First-principles data

| crystal | space group | system | method | substitution energy E_sub [eV] |
|---|---|---|---|---|
| Sc3Cu2Zn3 | P-62m | Hg substituting for Zn, 1 in 9 | MACE-MPA-0 (machine-learned potential) | -0.10 |
| Cd2GeAs4 | Pnma | Pd substituting for Cd, 1 in 8 | r2SCAN meta-GGA | 0.45 |